Q: What does r²SCAN give for La2IrPt3Ge4 (P-4m2)?
A: The shortest Pt–Ge bond length is 2.50 Å, the shortest Ir–Ge bond length is 2.54 Å and the shortest La–Pt bond length is 3.29 Å.

Q: What does r2SCAN+rVV10 give for Br3La6NiOs2 (#12)?
A: The shortest La–Os bond length is 2.82 Å, the shortest La–Ni bond length is 2.87 Å and the shortest La–Br bond length is 3.33 Å.